First-principles data

[RPBE//r2SCAN+rVV10] GaN (0001) face bearing H₂O on one in four first-layer Ga atoms and OH on all the others, once F has displaced 1.0 OH/nm², 1.05 nm² slab cell (remark: the polar slab has an unscreened field; the starting surface has a lower form): ΔE_vac vs. the unmodified surface (referenced to the potential deep in the slab) = 0.16 eV